DFT results

Crystal	Space group	Case	Functional	Remark	Result
isolated P adatom on Ag(111)	-	-	transition-state theory on RPBE with r2SCAN+rVV10's prefactor	the same calculation in r2SCAN+rVV10 missed its lab check on barriers; only a scale, as the barrier is under 3 kT	jump rate per path along the easiest diffusion direction at 250 °C 3.8e+11 s⁻¹; jump rate per path along the easiest diffusion direction at 400 °C 6.5e+11 s⁻¹
Ir(acac)3 adsorbed on Ir(111) precovered with 3.7 CH3 per nm²	-	1.61 nm² cell, acac: acetylacetonate	rev-vdW-DF2	-	shortest C–Ir bond length between adsorbate and surface 2.15 Å; shortest O–Ir bond length between adsorbate and surface 2.10 Å; longest C–C bond in the adsorbed species 1.52 Å; longest Ir-O bond length in the adsorbate 2.09 Å; longest C-O bond length in the adsorbate 1.45 Å
V2AlC (vanadium aluminium carbide)	No. 194	vacancy-mediated migration of yttrium, substituting for Al, as a complex with a vacant Al site	RPBE on r2SCAN geometries	the same calculation in r2SCAN missed its lab check; an upper bound	activation energy for diffusion with a frozen-in vacancy concentration 0.48 eV
amorphous In-Zn oxide (In:Zn = 1:1)	-	Zn atom (bonded to 4 O; to 5 O without the defect; 2.21 Å from the defect) at an O vacancy (charge +2; the missing O was bonded to 3 In and 1 Zn; nearest metals In at 2.0 Å, Zn at 2.2 Å, In at 2.4 Å, In at 2.5 Å and In at 3.5 Å)	LAK on r2SCAN geometries	such values missed their lab check; a learned potential made the glass	nuclear quadrupole coupling constant C_Q of ⁶⁷Zn 21.3 MHz
reaction Mo(Cp)* → Mo(cyclo[CCHCHCHCH])* + H* on Mo/Si-terminated tetragonal MoSi2(110)	-	-	r2SCAN+rVV10//rev-vdW-DF2	the same calculation in rev-vdW-DF2 missed its lab check	transition-state energy relative to the adsorbed reactant 0.84 eV
the reaction AlH(CH3)2* → AlH(CH3)* + CH3* on Al/Ir-terminated IrAl(110) precovered with 7.8 Cl per nm²	-	1.02 nm² cell	optB88-vdW//rev-vdW-DF2	the same calculation in rev-vdW-DF2 missed its lab check on clean surfaces' barriers; the layer rearranges into a higher form than its reference, and a lower one may exist; the saddle has no imaginary mode on a rigid slab; the surface itself rearranges; the barrier may be too low, as DFT didn't follow the whole path	transition-state energy relative to the separately adsorbed products 1.04 eV
interstitial hydrogen in amorphous SnO2	-	-	HSE06 hybrid DFT	a learned potential made the glass; not checked against measurements; the RPA puts such levels lower in energy; some of its traps are shallow in r2SCAN, and may ionise in a larger cell	transition energy E(+1/-1), standard deviation over sites 0.25 eV; standard deviation over sites of the transition level ε(+1/-1), including any exothermic hop at each charge 0.28 eV
amorphous In-Ga-Zn oxide (In:Ga:Zn = 3:2:1)	-	In atom (bonded to 5 O; 3.59 Å from the defect) at interstitial H (charge -1; as a hydroxyl; nearest metals Ga at 2.3 Å, In at 2.3 Å, In at 2.6 Å, In at 2.9 Å and Ga at 2.9 Å)	LAK on r2SCAN geometries	such values missed their lab check, which had only other elements; a learned potential made the glass; it may ionize in a larger cell; metals trap two of the electrons, and in HSE06 such forms are almost never as stable as charge +1	¹¹⁵In nuclear quadrupole coupling constant (C_Q) 155 MHz
Sc diffusion along the coincidence interface of Rh(111) with Ti-terminated TiN(111)	-	matched at 16:13 surface cells, rotated by 13.9°, TiN strained by -0.4% and -0.4%	RPBE	the same calculation in r2SCAN missed its lab check; an idealized interface; metastable, as the host can rebuild around the defect	E_seg relative to the most stable bulk Rh site (negative = bound) -0.05 eV
Ti on Sc sites at the coincidence-matched interface of bilayer graphene with Al3Sc(111)	-	one solute atom per 0.87 nm², matched at 3:16 surface cells, rotated by 30°, graphene strained by 1.8% and 1.8%	r2SCAN+rVV10	the same calculation in r2SCAN missed its lab check; an idealized interface, with no sites tried inside the graphene	Rice-Wang ΔW_sep per solute, solute retained on the cleaved Al3Sc surface (< 0 embrittling) 0.01 eV; change in ideal work of separation per unit area on solute segregation, solute remaining on the Al3Sc surface 0.00 J/m^2
amorphous In-Zn-O with In:Zn = 2:1	-	O atom (bonded to 2 In and 1 Zn; 2.55 Å from the defect) at an O vacancy holding two H (charge 0; as two H on metals; the missing O was bonded to 3 In and 1 Zn; nearest metals In at 2.0 Å, In at 2.1 Å, In at 2.4 Å, Zn at 2.7 Å and In at 3.3 Å)	r2SCAN meta-GGA	not checked against measurements; a learned potential made the glass; with the core hole its sign may differ	initial-state contribution to the O 1s binding energy shift from the average over O atoms in the defect-free film -0.58 eV; O 1s binding energy shift in the initial-state approximation, relative to the same atom without the defect 0.12 eV
amorphous Ga-Zn-O with Ga:Zn = 5:1	-	Ga atom (bonded to 5 O at 1.85 to 2.22 Å), non-defective cell, melt-quench realization 5	r2SCAN meta-GGA	such values missed their lab check; a learned potential made the glass	⁷¹Ga NMR quadrupolar coupling parameter C_Q 22.4 MHz; EFG tensor asymmetry 0.70
HfO2 (amorphous, 6.7 surface OH per nm²)	-	surface O atom (bonded to 3 Hf; 3.9 Å below the adsorbate-free surface's top heavy atom) beside reacted SiMe2Cl2 (split into C2H6ClSi (on O) and Cl (on Hf)), adsorption density 0.84 nm⁻²	r2SCAN on r2SCAN+rVV10 geometries	one small patch, and a learned potential made the glass; other products may be lower	Q_Bader of O (ground state) -1.27 e; final-state partial charge on O from Bader analysis, including the charge of the core hole -0.78 e
2H-aluminium nitride	-	Li_Al-Mg_Al associate, charge -1, spin 1, about Cs symmetry, nucleus: Mg with 4 N at 2.01 to 2.05 Å, part of the defect, 2.02 Å from the atom with the most spin	PBEsol on HSE06 geometries	-	e²qQ/h for ²⁵Mg 5.93 MHz; Voronoi atomic spin population ρ 0.005 electrons
zincblende gallium monophosphide	No. 216	As_Ga, charge -1, spin 1/2, about C3v symmetry, nucleus: P with 3 Ga at 2.33 to 2.35 Å and 1 As at 2.42 Å, 2.42 Å from the atom with the most spin, mean of 3 alike	HSE06 hybrid DFT	the isotropic part lacks core polarization	isotropic ³¹P hyperfine coupling constant 110 MHz; ³¹P dipolar HFC A_dip (A∥ = A_iso + 2A_dip) 41.7 MHz
NbSi2	P6222	Ga migration by the vacancy mechanism, on Si's site, paired with a vacancy of Si	optB86b-vdW on r2SCAN geometries	not checked against measurements; activation energies built on it missed their lab check	barrier to migration parallel to the (001) plane 0.73 eV; upper bound on the 3D migration barrier 0.79 eV; highest saddle-point energy for solute jumps, relative to the most stable solute–vacancy pair 0.54 eV
MgO (magnesium monoxide)	No. 225	vanadium at the magnesium position, charge +2, spin 1/2, about D4h symmetry, nucleus: O with 1 V at 1.99 Å and 5 Mg at 2.13 to 2.27 Å, 1.99 Å from the atom with the most spin, mean of 4 alike	r2SCAN on HSE06 geometries	in a test radical the isotropic part was over 25% off the all-electron value	isotropic hyperfine interaction with the oxygen-17 nucleus -2.78 MHz; axial component of the ¹⁷O hyperfine tensor, (A∥ − A_iso)/2 -5.25 MHz
Mo3Si (trimolybdenum silicide)	No. 223	Cr3Si prototype, fully relaxed shear in the (001)[110] slip system	r2SCAN meta-GGA	-	normal strain ε_n across the shear plane at γ = 1.4% 0.0 %; normal strain ε_n across the shear plane at γ = 3.5% 0.0 %; normal strain ε_n across the shear plane at γ = 7% 0.2 %; normal strain ε_n across the shear plane at γ = 10.5% 0.4 %; normal strain ε_n across the shear plane at γ = 14% 0.8 %; normal strain ε_n across the shear plane at γ = 17.5% 1.2 %
Nb_3 supported on hydroxylated α-Al2O3 (0001) with 15.3 bridging OH/nm²	-	energetically preferred 3D or upright adsorption geometry	r2SCAN+rVV10	may include a change of the surface itself	minimum Nb–Nb distance within the cluster 2.25 Å; min. distance to a surface oxygen atom 2.20 Å; Bader net charge on the supported cluster (positive = electron-deficient) 0.29 e; net spin magnetization of the cluster by Hirshfeld partitioning 1.0 μ_B; energy to detach the cluster from the support with its shape held frozen (positive if bound) 2.43 eV
wurtzite gallium mononitride	No. 186	Fe_Ga-Mg_Ga associate, charge 0, spin 2, about Cs symmetry, nucleus: Mg with 4 N at 2.02 to 2.14 Å, part of the defect, 3.15 Å from the atom with the most spin	HSE06 hybrid DFT	the isotropic part lacks core polarization	isotropic hyperfine constant a(²⁵Mg) -0.92 MHz; b(²⁵Mg) = (A∥ − a)/2 -0.13 MHz
reaction NiH(tmeda)Cl* + H* → Ni(tmeda)Cl* + H2* on Al-terminated NiAl(100)	-	tmeda: tetramethylethylenediamine	harmonic transition-state theory on rev-vdW-DF2	this method missed its lab check on barriers; the saddle has no imaginary mode on a rigid slab	log10 k_fwd (s⁻¹ per site, unit coverages) at 200 °C -3.8; log10 k_fwd (s⁻¹ per site, unit coverages) at 300 °C -0.7; log10 k_fwd (s⁻¹ per site, unit coverages) at 400 °C 1.4; base-10 logarithm of the per-site reverse rate constant in s⁻¹ at 300 °C and unit coverages 5.2
clean (010) surface of β-Ga2O3	-	surface Ga atom (bonded to H and 3 O; 0.1 Å above the adsorbate-free surface's top heavy atom) beside reacted Si2H6 (split into H5Si2 (on O) and H (on Ga)), adsorption density 0.73 nm⁻²	HSE06 ΔSCF on r2SCAN+rVV10 geometries	its lab check passed, but had no case like this; the surface is metastable, as it has a lower form; its calibration, in a metal, may not carry over; other products may be lower	Ga 2p3/2 binding energy (referenced to the vacuum level of the adsorbate-free surface, calibrated to one measured line) 1123.28 eV
conversion of adsorbed WO(C2H5)F3 and adsorbed hydrogen into adsorbed WOF3 and adsorbed C2H6 on W(110)	-	-	optB88-vdW//rev-vdW-DF2	this method puts whole depositions too far uphill	ΔE_r (each adsorbed species calculated separately) -0.31 eV
amorphous Ga-Zn oxide (Ga:Zn = 2:1)	-	O atom (bonded to 3 Ga; to 2 Ga and 1 Zn without the defect; 2.11 Å from the defect) at an O vacancy (charge +2; the missing O was bonded to 3 Ga; nearest metals Ga at 1.9 Å, Ga at 1.9 Å, Ga at 2.1 Å, Ga at 3.2 Å and Zn at 3.5 Å)	HSE06 on r2SCAN geometries	such values missed their lab check; a learned potential made the glass; includes a lasting rearrangement of the glass	¹⁷O QCC (C_Q) 4.64 MHz
polar Pca2₁ ZrO2 containing La on 6.25% of cation sites together with compensating O-site vacancies on 1.56% of O sites	-	(001) layer under equibiaxial strain of -1%, one Zr30La2O63 special quasi-random cell, domain-wall-free switching with interchange of spacer and polar sublayers	GGA-PBEsol	the same calculation in r2SCAN+rVV10 missed its lab check; real films switch at far lower fields	forward intrinsic coercive field (maximum-slope estimate from the switching path) 8.0 MV/cm; intrinsic E_c from the steepest slope of the path (backward) 1.9 MV/cm
elementary step cyclo[CCH2CH2CHCCH2CHCH]* → cyclo[CCH2CHCHCCH2CHCH]* + H* on the Rh(100) surface	-	-	harmonic transition-state theory on optB88-vdW//rev-vdW-DF2	the same calculation in rev-vdW-DF2 missed its lab check on barriers	log10(k_1/s⁻¹), forward step, T = 200 °C 9.3; log10(k_1/s⁻¹), forward step, T = 300 °C 9.9; log10(k_1/s⁻¹), forward step, T = 400 °C 10.3; base-10 logarithm of the per-site reverse rate constant in s⁻¹ at 300 °C and unit coverages 7.3
one Ne atom on free-standing monolayer 1H-WS2 with a vacancy of one W and three of its S neighbours (cut from the upper face)	-	physisorbed above the sheet, at its energy minimum	r2SCAN+rVV10	the defect has reconstructed, with an atom moved to another site	signed height above the sheet's mid-plane 3.25 Å; in-plane distance from the defect centre 1.15 Å; QTAIM charge of Ne -0.01 e; minimum interatomic distance d_min between guest neon and the sheet's sulfur 3.38 Å; minimum interatomic distance d_min between guest neon and the sheet's tungsten 4.11 Å; maximum displacement of the membrane atoms 0.01 Å
zinc-blende SiGe	F-43m	P on Ge's site next to P on Si's site, an ordered alloy, charge +1, spin 1/2, about C3v symmetry, nucleus: Ge with 4 Si at 2.40 Å, 6.19 Å from the atom with the most spin, mean of 3 alike	PBEsol on HSE06 geometries	rough, as it's sensitive to the k-mesh; the isotropic part lacks core polarization	a_iso(⁷³Ge) -9.53 MHz; anisotropic ⁷³Ge hyperfine coupling constant b (A∥ = a + 2b) -0.60 MHz
h-boron nitride	-	Be_B-Be_B associate, at the measured lattice, charge 0, spin 1, about C1 symmetry, nucleus: B with 3 N at 1.44 to 1.46 Å, 3.97 Å from the atom with the most spin	r2SCAN on HSE06 geometries	-	e²qQ/h for ¹¹B 3.77 MHz; Voronoi atomic spin population ρ -0.009 electrons
extra O atom at an interstitial site near the amorphous La2O3/amorphous SiO2 interface	-	in amorphous La2O3, 5.3 Å away from interface 1, relaxed coordination 3 × La + 1 × O in charge state +2 and 4 × La in charge state -2	HISS	one site in one model; includes a wider rearrangement of the stack; the defect moves or rebonds away from this site; the same calculation in HSE06 missed its lab check	(0/-2) charge transition level above the a-La2O3 VBM 2.06 eV
aqueous Sc-N scission with H3PO4 as the etching species (ScCl2(H2O)-NHSc(OH)2(H2O) cluster for ScN)	-	3 extra explicit H2O, [etchant] = 1 M, incoming ligand coordinates to the metal first	ωB97M-V/SMD//B3LYP-D4	this method missed its lab check; no saddle was found, so a constrained structure stands in for it; includes the metal's uptake of water; the metal may hold too few waters; forms with a further bridge, which can be much lower, were left out	ΔG(isolated reactants → transition state 2) for cleavage of the Sc–N bond at 25 °C -96.7 kJ/mol
ordered In0.5Al0.5P	No. 115	Ru_In	r2SCAN with HSE06 band edges	a charge may not be stable	lowest stable charge state -2 e